First-principles data

A 2D sheet of monoclinic IrSnSe4 (space group C2/m) (1 layer) was studied in r2SCAN+D3(BJ), where its mean distance to the closest neighbouring atom equals 2.515 Å, its thickness d from the bottommost to the topmost atom equals 3.039 Å, its a-axis lattice constant equals 3.646 Å and its unit-cell edge length b equals 6.605 Å.
monoclinic Sr3LiIn2 (space group P2/m) was studied in HSE03, where its cell volume per atom equals 34.8 A^3/atom.
Within rVV10, W2VSnS8 (space group Imm2) is found to have a mean density of states in a window of roughly ±0.4 eV centred on EF of 0.268 states/eV per atom, a spin polarization near EF of 24.75 % and a highest spin magnetic moment among all atomic sites of 1.003 μ_B.
The (110) surface of TiNi2Al (space group Fm-3m) (6.2 Å film) was studied in WC, where its work function Φ equals 4.24 eV.